At the r²SCAN level, ordered Zr0.5Ti1.5C in P-3m1 shows a volume of 14 Å³ per atom.
At the HSE level, Mg3Te2Se in Cmc21 shows a volume of 31 Å³ per atom.